La3Au3SbAs2H3 [R3]; DFT-HSE06; energy of formation: -0.88 eV/atom
CaCuAl [P-62m]; DFT (LDA); energy of formation: -0.28 eV/atom
Al2STe2 [Imm2]; DFT-PBEsol; energy of formation: -0.57 eV/atom
A15 V3Pd; rev-vdW-DF2; energy of formation: -0.14 eV/atom